[r²SCAN ΔSCF on r²SCAN+rVV10 geometries] clean monoclinic ZrO2(-111) slab, C atom (in C3H5O2; bonded to 3 H and C) of reacted EtCOOH (split into C3H5O2 (on Zr) and H (on O)), adsorbed at an areal density of 0.75/nm² (remark: not checked against measurements; other products may be lower): C 1s core-level shift relative to C bonded to 3 H and C in gas-phase EtCOOH = -0.86 eV, initial-state part of the C 1s shift (relative to C bonded to 3 H and C in gaseous EtCOOH) = 0.23 eV, final-state (screening) part of the C 1s shift (relative to C bonded to 3 H and C in gaseous EtCOOH) = -1.09 eV
[r²SCAN + transition-state theory with a kT/h prefactor] oxygen vacancy near the Al2O3/GaN(0001) interface, 1.7 Å into the amorphous Al2O3 from interface 2, the N face, (000-1), of GaN against Al2O3, total charge +1, reaction: H in the O vacancy → the vacancy + H on a nearby anion (remark: one path at one site in one model; not checked against measurements): log10 of the forward rate constant (s⁻¹) from the ZPE-corrected barrier at 125 °C = -29.1, log10 of the forward rate constant (s⁻¹) from the ZPE-corrected barrier at 400 °C = -11.7, log10 of the reverse-reaction rate per second with zero-point vibrational energy correction, 125 °C = 7.8, log10 of the reverse-reaction rate per second with zero-point vibrational energy correction, 400 °C = 10.1
[RPBE//r²SCAN+rVV10] hydroxylated rutile SnO2(110) with 4.7 terminal and 4.7 bridging OH groups per nm², reaction O-H* + O-SnMe(NMe2)2* → (O)2SnMe(NMe2)* + HNMe2 (later ligand exchange; following O-H* + SnMe(NMe2)3 → O-SnMe(NMe2)2* + HNMe2; the grafted Sn is bonded to one O and one OH of the surface), 1.29 nm² supercell (remark: not checked against measurements; other bonds change too; sensitive to the slab's thickness): reaction energy including product desorption = -0.16 eV, energy of reaction to the adsorbed products (desorption not included) = -0.21 eV, desorption energy E_des (gaseous product) = 0.06 eV
[HISS] interstitial F in amorphous In-Ga oxide (In:Ga = 1:2) (remark: a learned potential made the glass; not checked against measurements; a lower hop is often missed; one hop doesn't show how mobile it is): std. dev. over sites of the minimum single-hop F migration energy, charge state -1 = 0.42 eV
[r²SCAN+rVV10] otherwise clean GaP(110), reaction In(CH3)2* → InCH3* + CH3* (decomposition of an adsorbed fragment; the group's CH3 moves to a surface Ga atom that is three or more bonds from its site, and its In atom bonds to a surface Ga atom that is three or more bonds from its site) at two bonded surface atoms (Ga-CH3 and P-In(CH3)2), 1.25 nm² cell: d(C–Ga) at the TS (bond formed) = 2.02 Å, d(In–Ga) at the TS (bond formed) = 3.26 Å, d(In–C) at the TS (bond cleaved) = 2.94 Å, lower bound on ν‡ (imaginary mode, absolute value) = 29 cm-1
[optB88-vdW//rev-vdW-DF2] reaction IrCp(CO)2* + O* → Ir(CO)2* + cyclo[CH(O)CHCHCHCH]* on Ir(100) (remark: the same calculation in rev-vdW-DF2 missed its lab check; an adsorbate's ring lies on the surface, and has nearly left its metal; a much lower path may exist): E_act vs. separately adsorbed reactants = 1.49 eV
[DFT (r2SCAN)] Zn+Zr co-substituted rocksalt Al0.75Sc0.25N (cation-site fractions: 4.17% Zn, 4.17% Zr), zero external stress, random alloy modelled by one Al32Sc12Zr2Zn2N48 SQS (remark: the same calculation in HSE06 missed its lab check): theoretical energy gap (counting any defect levels) = 1.8 eV
[r²SCAN ΔSCF on r²SCAN+rVV10 geometries] (101)-oriented α-cristobalite SiO2 with a single-silanol surface concentration of 4.9 × 10¹⁴ cm⁻², O atom (in C4H12NO3Si; bonded to O and C; accepting an H bond from O) of the adsorbed product of the step O-SiH2(NEt2)* + O3 → O-SiH2(NEtCHMe-OOOH)* (earlier: SiH2(NEt2)2 binds at O-H and loses NEt2 as HNEt2), adsorbed at an areal density of 0.61/nm² (remark: not checked against measurements; the product may have lower forms; less sure, as electrons probably drifted into a level that the hole pulls down): O 1s BE shift (reference: O attached to O in O3 vapor) = -2.71 eV, screening contribution to the O 1s binding energy shift vs. O bonded to O in gaseous O3 = -1.98 eV
[r²SCAN on HSE06 geometries] monoclinic hafnium(IV) oxide in P21/c, No. 14, La dopant on a Hf site neighboring a Ta dopant on a Hf site, charge +1, spin 1/2, about C1 symmetry, nucleus: O with 2 Hf at 2.04 to 2.09 Å, 1 O at 2.09 Å and 1 La at 2.35 Å, with the most spin (remark: in a test radical the isotropic part was over 25% off the all-electron value): ¹⁷O isotropic hyperfine coupling constant = -77.7 MHz, anisotropic part b of the ¹⁷O hyperfine interaction (A∥ = a_iso + 2b) = -75.0 MHz
[r²SCAN+rVV10] wurtzite GaN with Nd on 33.3% of the cation sites, stress-free, one quasi-random Ga32Nd16N48 cell, single domain: frozen-ion piezoelectric stress coefficient e33 = -0.96 C m⁻², e33 − e33^(0), with e33^(0) the clamped-ion term = 2.19 C m⁻², C33 (clamped-ion) = 323 GPa
[r²SCAN+rVV10] a-As2Se3, reaction As-As + HF → As-F + H-As of one molecule with one As-As bond, at one 2.57 Å bond picked for a low product, with the attacked As bonded to 2 Se and 1 As, and the leaving As to 2 Se and 1 As at angles of 97° and 98° to the bond (remark: not checked against measurements; a learned potential made the glass): reactant complex energy with respect to the isolated molecule and the empty glass = -0.33 eV
[PBEsol (partly with r²SCAN force constants) + T-matrix and Boltzmann transport] 4H-carborundum in P63mc, No. 186, interstitial Cr atom, polytype 4H, +1 charge state, 1 unpaired electron, without free-carrier scattering, averaged over all directions (remark: the same calculation in r2SCAN missed its lab check on dopants that give free carriers; the defect's scattering is probably a little low; leaves out scattering by the defect's spin or reorientation): lattice thermal conductivity at 300 K for a defect concentration of 1 × 10¹⁷ cm⁻³ = 425 W/m-K, lattice thermal conductivity at 300 K for a defect concentration of 1 × 10¹⁸ cm⁻³ = 419 W/m-K, phonon contribution to the thermal conductivity at 300 K with 1 × 10¹⁹ defects per cm³ = 373 W/m-K, κ_latt(300 K) at a defect concentration of 1×10²⁰ cm⁻³ = 219 W/m-K, lattice thermal conductivity at 300 K for a defect concentration of 1 × 10²¹ cm⁻³ = 86.0 W/m-K